Calculated properties

r2SCAN+rVV10 gives the removal of one surface atom as CCl(g) on diamond(111), with one H on each top C atom, after replacing 18.3 H per nm² by Cl (0.88 nm² cell) (remark: not checked against measurements; a rebuilt layer, which a real surface needn't reach; an upper bound) a removal energy (at the easiest site found, with any ligands taken from the surface) of 10.58 eV. TASK gives V_O close to the interface in SiO2/Si(001) model 3 (0.4 Å into the amorphous SiO2 from interface 1) (remark: one site in one model; shallow levels aren't counted) a stable charge across the gap of Si of 0.00 e.